Computed values

Within GGA-PBEsol, the trigonal CaIr2O6(11-20) surface (P-31m) (5.2 Å slab) is found to have a density of states within about 0.2 eV of the Fermi level of 0.626 states/eV per atom and a largest spin moment on one atom of 0.000 μB.

Within r2SCAN meta-GGA, the orthorhombic Hf2N2Se(100) surface (Immm) (3.6 Å slab) is found to have a mean distance to the nearest neighbour of 2.080 Å, a distance between the film's outermost nuclei of 2.783 Å and a shortest distance between two atoms of 1.966 Å.